DFT results

Compound & Symmetry & Method & Result \\
\hline
C14H11N3O4 & P21 & r2SCAN+rVV10 & electrons per atom (filled shells, N 2p) 3.0; band centre from the valence band top (filled shells, N 2p) -6.52 eV \\
Na2HfBr6 & P-31m & r2SCAN+SOC & valence spin splitting 0.00 meV; valence spin splitting coefficient α 0.00 eV Å; conduction spin splitting 0.00 meV; conduction spin splitting coefficient α 0.00 eV Å \\
La2RhSi2 & C2/m & DFT (r2SCAN) & interband ε2 (0.5 eV) 47; interband ε2 (0.75 eV) 34; interband ε2 (1 eV) 25; interband ε2 (1.25 eV) 21; interband ε2 (1.5 eV) 21; interband ε2 (2 eV) 16 \\
Y₅Ru₂In₂ intermetallic & Cmce, No. 64 & DFT (r2SCAN) & resistivity times mean free path along worst axis 58.7 ×10⁻¹⁶ Ω m² \\
La5Au2N2 & Ima2 & r2SCAN+rVV10 & elastic constant (C44) 20.2 GPa; elastic constant (C55) 18.8 GPa; elastic constant (C66) 27.0 GPa \\
ZrNi3Zn2 & P-3m1 & DFT (r2SCAN) & plasma frequency 3.66 eV; rms Fermi velocity 3.56 ×10⁵ m/s; resistivity times mean free path 13.9 ×10⁻¹⁶ Ω m²; lowest plasma frequency 2.54 eV; highest plasma frequency 4.11 eV; resistivity times mean free path along best axis 11.3 ×10⁻¹⁶ Ω m² \\
strontium aluminum oxide (SrAl₁₂O₁₉) & P6₃mc, No. 186 & DFT (r2SCAN) & mean Bader charge (Sr) 1.64 e; mean Bader charge (Al) 2.58 e; mean Bader charge (O) -1.72 e \\
magnesium palladium arsenide (Mg₄Pd₃As) & R3̄m, No. 166 & DFT (r2SCAN) & electrons per atom (filled shells, Pd 4d) 9.7; band centre from the Fermi level (filled shells, Pd 4d) -3.15 eV; electrons per atom (filled shells, As 4s) 1.9; band centre from the Fermi level (filled shells, As 4s) -11.35 eV; electrons per atom (filled shells, As 4p) 4.5; band centre from the Fermi level (filled shells, As 4p) -3.75 eV \\
CsHIF & Cm, No. 8 & r2SCAN+SOC & valence spin splitting 0.00 meV; conduction spin splitting 0.00 meV; conduction spin splitting coefficient α 0.06 eV Å \\
rubidium manganese hafnium selenide (Rb₂MnHf₂Se₆) & C2/m, No. 12 & r2SCAN+rVV10 & mean electron mass 0.84 m_e \\
Y2TiMnSi2 & P-4m2 & DFT (r2SCAN) & interband ε2 (0.5 eV) 25; interband ε2 (0.75 eV) 27; interband ε2 (1 eV) 19; interband ε2 (1.25 eV) 20; interband ε2 (1.5 eV) 18; interband ε2 (2 eV) 15 \\
ScNi2Al2 & P4/nmm & DFT (r2SCAN) & wavelength (dip in reflectance) 550 nm; reflectance (dip in reflectance) 48 % \\
BaMgPdZn₂ intermetallic & Imm2, No. 44 & DFT (r2SCAN) & nearest neighbours (Mg–Pd) 2.68 Å; nearest neighbours (Pd–Zn) 2.69 Å; nearest neighbours (Ba–Pd) 3.37 Å \\
SrSO₄ & Cmcm, No. 63 & DFT (r2SCAN) & elastic constant (C11) 120 GPa; elastic constant (C12) 27.5 GPa; elastic constant (C13) 9.5 GPa; elastic constant (C22) 140 GPa; elastic constant (C23) 24.0 GPa; elastic constant (C33) 139 GPa \\
sodium cobalt gallium oxide (Na₂CoGa₂O₆) & C2/m, No. 12 & r2SCAN+U & electrons per atom (filled shells, Co 3d) 6.9; band centre from the valence band top (filled shells, Co 3d) -3.28 eV; electrons per atom (filled shells, Ga 4s) 0.5; band centre from the valence band top (filled shells, Ga 4s) -5.20 eV; electrons per atom (filled shells, Ga 4p) 0.7; band centre from the valence band top (filled shells, Ga 4p) -3.42 eV \\
LaNi₂Rh₃ intermetallic & P6/mmm, No. 191 & DFT (r2SCAN) & shear modulus 73.7 GPa; Young's modulus 194 GPa; Poisson ratio 0.32; density 9.78 g/cm³; hydrostatic bulk modulus 176 GPa; universal anisotropy index 0.09 \\